* amorphous Si63Ge25Zr12 oxide: r2SCAN+rVV10 (remark: a learned potential made the glass; the cells have voids; this method failed its lab check; its conductivities tend to be low) AF thermal conductivity at 300 K 0.691 W/mK, thermal diffusivity coefficient at 300 K 0.394 mm²/s
* a-Si21.5O54.8Na23.7: r2SCAN+rVV10 (remark: a learned potential made the glass; the cells have voids) isochoric specific heat capacity from harmonic phonons at 500 K 1.04 J g⁻¹ K⁻¹, isochoric specific heat capacity from harmonic phonons at 600 K 1.08 J g⁻¹ K⁻¹